Within r2SCAN+rVV10, CaBi2HfO6 (space group R3, #146) is found to have a formation energy of -2.47 eV/atom.

SrCoS2O8 (space group C2/m, #12) was studied in r2SCAN+rVV10, where its formation energy equals -1.97 eV/atom.

Sc2PbSnO6 (space group R3, #146) was studied in LAK (remark: doubtful: it includes the strain energy of another functional's geometry), where its formation energy equals -2.73 eV/atom.

Within rev-vdW-DF2, LiBS2 (space group I-42d, #122) is found to have a formation energy of -0.93 eV/atom.

VO3 (space group R-3m, #166) was studied in vdW-DF (remark: doubtful: it includes the strain energy of another functional's geometry), where its formation energy equals -1.96 eV/atom.

Within r2SCAN, Cs2NbO3F (space group I4mm, #107) is found to have a formation energy of -2.74 eV/atom.

TaZrS3Te (space group P3m1, #156) was studied in r2SCAN-L (remark: doubtful: it includes the strain energy of another functional's geometry), where its formation energy equals -1.14 eV/atom.

Within HSE06, Sn4SeTe3 (space group Pmmm, #47) is found to have a formation energy of -0.29 eV/atom.

Within r2SCAN+rVV10, HgMg3STe3 (space group P3m1, #156) is found to have a formation energy of -0.92 eV/atom.

Nb3RuCN3 (space group Pm, #6) was studied in PBEsol, where its formation energy equals -0.72 eV/atom.

Ti3NiPd2Ge3 (space group Amm2, #38) was studied in HSE06, where its formation energy equals -0.76 eV/atom.

Within LDA, RbCuZnSe2 (space group Cmme) (remark: doubtful: it includes the strain energy of another functional's geometry) is found to have a formation energy of -0.61 eV/atom.

Ta2P3 (space group P-6m2, #187) was studied in LAK, where its formation energy equals -0.66 eV/atom.

HgTlAs3O6 (space group R3, #146) was studied in MACE-MPA-0 (machine-learned potential), where its formation energy equals -1.10 eV/atom.

Within r2SCAN, SrInGaSe4 (space group I222) is found to have a formation energy of -1.19 eV/atom.

Mg3Sc4Rh (space group P4/mmm, #123) was studied in SOGGA11, where its formation energy equals -0.28 eV/atom.